Calculated properties

Calculations on the reaction [C4H9S]* + Si(OH)(OtBu)3 → OH* + [C4H9S]Si(OtBu)3 (Si(OH)(OtBu)3 = tris(tert-butoxy)(hydroxy)silane) at a full inhibitor layer of butanethiol (bound by BuSH → C4H9S* + ½ H2; 5.7 per nm²) on bare Ru(0001) (1.57 nm² cell) with rev-vdW-DF2//r²SCAN+rVV10 (remark: not checked against measurements; a surface atom is drawn up, over an unknown barrier; an inhibitor lifts off the surface, over an unknown barrier; from a constrained structure, not a true saddle; its electronic state is in doubt) yield an E_TS − E(separated reactants) of 7.59 eV and a ΔE‡ (from the adsorbed state) of 8.23 eV. Calculations on the reaction HfCl4 → HfCl3* + Cl* at a full inhibitor layer of FC6H4NH2 (bound by FC6H4NH2 + OH* → C6H5NF* + H2O; 3.3 per nm²), less one molecule per cell, on amorphous HfO₂ surface with an OH density of 6.7 nm⁻² (1.19 nm² cell, gas at 10 Pa) with transition-state theory on HSE06-D3(BJ)//r²SCAN+rVV10 (remark: not checked against measurements; one patch of a glass that a learned potential made; the product can fall back, so it assumes a further step that takes 1 s; with estimated vibrations) yield a log10 of the site-normalised net rate (s⁻¹) at 150 °C, parallel reactions not considered of -9.4, a log10 of the site-normalised net rate (s⁻¹) at 250 °C, parallel reactions not considered of -7.5 and a log10 of the site-normalised net rate (s⁻¹) at 350 °C, parallel reactions not considered of -6.1. Calculations on (2,4-dimethylpentadienyl)(ethylcyclopentadienyl)ruthenium adsorbed on a full inhibitor layer of aniline (bound by aniline → C6H6N* + ½ H2; 5.4 per nm²), less one molecule per cell, on clean Cu(111) (1.48 nm² cell) with r²SCAN+rVV10 yield a nearest-neighbour distance from the molecule's H to inhibitor C of 2.61 Å, a height of the precursor Ru atom above the topmost heavy atom of the undisturbed layer of 3.7 Å and a net molecular charge in the adsorbed state (Bader partitioning) of -0.01 e. With optB88-vdW//r²SCAN+rVV10, we obtain for the reaction Mo(CO)6 → Mo(CO)5* + CO* at a full inhibitor layer of pivalic acid (bound by tBuCOOH → C5H9O2* + ½ H2; 3.9 per nm²), less one molecule per cell, on clean (100) surface of TiN (1.78 nm² cell) (remark: not checked against measurements; its electronic state is in doubt) a ΔE‡ (from the adsorbed state) of 2.87 eV and a ΔE_rxn (separated reactants → adsorbed products) of 0.11 eV. With rev-vdW-DF2//r²SCAN+rVV10, we obtain for the reaction O-H* + HfCl4 → O-HfCl3* + HCl at a full inhibitor layer of (dimethylamino)trimethylsilane (bound by SiMe3(NMe2) + H* → SiC3H9* + C2H7N; 2.5 per nm²) on α-cristobalite SiO₂(101) surface with a single-silanol density of 4.9 nm⁻² (1.63 nm² cell) (remark: not checked against measurements; from a constrained structure, not a true saddle; the true top may be higher) an E_TS − E(separated reactants) of 0.61 eV and a transition-state destabilization by the inhibitor (positive if raised), inhibited minus uninhibited surface at their respective best sites of 1.23 eV. Calculations on the reaction O-H* + Ru(tmm)(CO)3 → O-Ru(CO)3(tmm·H)* (Ru(tmm)(CO)3 = tricarbonyl(trimethylenemethane)ruthenium) at a full inhibitor layer of butylphosphonic acid (bound by BuPO3H2 + OH* → PC4H10O3* + H2O; 3.8 per nm²), less one molecule per cell, on disordered RuO2 layer on Ru(0001), with 3.8 OH per nm² (a model of ruthenium's native oxide) (1.57 nm² cell) with r²SCAN+rVV10 (remark: not checked against measurements; a surface atom is drawn up, over an unknown barrier; from a constrained structure, not a true saddle; its electronic state is in doubt; one patch of a glass that a learned potential made; the reference layer relaxed to a lower form) yield an E_TS − E(separated reactants) of 3.07 eV and a transition-state destabilization by the inhibitor (positive if raised), inhibited minus uninhibited surface at their respective best sites of 3.15 eV. With rev-vdW-DF2//r²SCAN+rVV10, we obtain for the reaction Ta(NMe2)5 → Ta(NMe2)4* + NMe2* (Ta(NMe2)5 = pentakis(dimethylamido)tantalum) at a full inhibitor layer of butanethiol (bound by BuSH → C4H9S* + ½ H2; 6.1 per nm²) on bare W(110) (1.48 nm² cell) (remark: not checked against measurements; a surface atom is drawn up, over an unknown barrier; from a constrained structure, not a true saddle; its electronic state is in doubt) an E_TS − E(separated reactants) of 10.46 eV, a ΔE‡ (from the adsorbed state) of 10.93 eV and a transition-state destabilization by the inhibitor (positive if raised), inhibited minus uninhibited surface at their respective best sites of 12.49 eV. Calculations on MoCl5 adsorbed on a full inhibitor layer of bis(dimethylamino)dimethylsilane (bound by SiMe2(NMe2)2 → SiC4H12N* + C2H6N*; 1.3 per nm²), less one molecule per cell, on bare TiSi₂(001) in the C54 phase (1.57 nm² cell, gas at 10 Pa) with transition-state theory on optB88-vdW//r²SCAN+rVV10 (remark: not checked against measurements; its electronic state is in doubt; the slab has a lower form; with estimated vibrations) yield a log10 θ_eq of the intact molecule at 400 °C, neglecting reactions of 0.0. Calculations on the reaction [C2H4S2]H* + Hf(NMe2)4 → [C2H4S2]Hf(NMe2)3* + HNMe2 (Hf(NMe2)4 = tetrakis(dimethylamido)hafnium) at a full inhibitor layer of 1,2-ethanedithiol (bound by ethanedithiol + NH2* → C2H5S2* + NH3; 3.4 per nm²) on a-Si₃N₄ with an areal density of 4.3 per nm² for NH₂ and 4.3 per nm² for NH (1.16 nm² cell) with optB88-vdW//r²SCAN+rVV10 (remark: not checked against measurements; its edge-sharing tetrahedra may be unusually reactive; one patch of a glass that a learned potential made; the reference layer relaxed to a lower form; the slab has a lower form; the top may be a constrained point on the way into the layer) yield an E_TS − E(separated reactants) of -0.84 eV and a ΔE‡ (from the adsorbed state) of 0.17 eV. Calculations on the reaction [C4H9S]* + Mo(CO)6 → [C4H9S]Mo(CO)5* + CO at a full inhibitor layer of butanethiol (bound by BuSH → C4H9S* + ½ H2; 5.9 per nm²) on clean Mo(110) (1.54 nm² cell, gas at 10 Pa) with transition-state theory on r²SCAN+rVV10 (remark: not checked against measurements; a structure isn't fully relaxed; from a constrained structure, not a true saddle; the final products' energy is unknown; with estimated vibrations) yield a log10 of the site-normalised net rate (s⁻¹) at 150 °C, parallel reactions not considered of -55.6, a log10 of the site-normalised net rate (s⁻¹) at 250 °C, parallel reactions not considered of -45.4 and a log10 of the site-normalised net rate (s⁻¹) at 350 °C, parallel reactions not considered of -38.4. Calculations on tricarbonyl(trimethylenemethane)ruthenium adsorbed on a full inhibitor layer of ethanol (bound by EtOH + OH* → C2H5O* + H2O; 4.5 per nm²), less one molecule per cell, on hydroxylated monoclinic ZrO2(-111), with 4.5 bridging OH per nm² (1.33 nm² cell) with rev-vdW-DF2//r²SCAN+rVV10 (remark: not checked against measurements) yield an adsorption energy of the intact molecule, negative when bound of -0.68 eV. Calculations on the reaction O-H* + SiCl4 → O-SiCl3* + HCl on amorphous Al₂O₃ surface with an OH density of 7.2 nm⁻² (1.11 nm² cell) with rev-vdW-DF2//r²SCAN+rVV10 (remark: r2SCAN+rVV10 missed its lab check on barriers; a lower path may exist; an adduct forms first, over the path's highest saddle; one patch of a glass that a learned potential made; other bonds change too; the slab has a lower form) yield a transition-state energy (relative to the separated reactants, after an earlier step) of -0.52 eV. With r²SCAN+rVV10, we obtain for the reaction Si-H* + MoF6 → Si-F* + MoHF5 on fully H-covered 4H-SiC(0001) with one adatom on each top Si site (0.98 nm² cell) (remark: this method missed its lab check on barriers; on the hexagonally stacked one of this polytype's two terraces) an E_TS − E(separated reactants) of 1.06 eV. Calculations on H2 adsorbed on amorphous MoO3 with 4.1 OH per nm² (a model of molybdenum's native oxide), carrying the product of MoOCl4 → MoOCl3* + Cl* (1.46 nm² cell) with transition-state theory on rev-vdW-DF2//r²SCAN+rVV10 (remark: not checked against measurements; one patch of a glass that a learned potential made; the precursor's own reaction is doubtful) yield a log10 of the rate coefficient for molecular desorption in s⁻¹ at 150 °C of 12.0, a log10 of the rate coefficient for molecular desorption in s⁻¹ at 250 °C of 11.9, a log10 of the rate coefficient for molecular desorption in s⁻¹ at 350 °C of 11.8 and a log10 of the rate coefficient for molecular desorption in s⁻¹ at 450 °C of 11.7. With r²SCAN+rVV10, we obtain for the reaction PH2(tBu) → PH(tBu)* + H* (PH2(tBu) = (tert-butyl)phosphine) on Si₀.₅Ge₀.₅(100)-(2×1) slab with one Cl adsorbed on each atom of the surface dimers (1.22 nm² cell) (remark: this method missed its lab check on barriers; one random arrangement of the alloy) an E_TS − E(separated reactants) of 0.73 eV.